In2TaMoS4 in P-6m2 / r2SCAN / width of the clear window above the lowest plasmon: 0.00 eV / width of the hyperbolic range of photon energy: 0.30 eV / chroma C*: 14 / lightness L*: 64 / redness a*: -2 / yellowness b*: -14
NaY4Se5 in R-3m / r2SCAN+rVV10 / width of the clear window above the lowest plasmon: 0.63 eV / width of the hyperbolic range of photon energy: 0.41 eV / chroma C*: 49 / lightness L*: 44 / redness a*: 48 / yellowness b*: 8